We ran HSE06 on r2SCAN geometries on an In atom (bonded to 6 O at 2.13 to 2.38 Å) in amorphous InGaZnO4 of low density (5.53 g/cm³) (defect-free, quenched sample 7) (remark: such values missed their lab check, which had only other elements; a learned potential made the glass) and found that its QCC C_Q for In-115 is 160 MHz.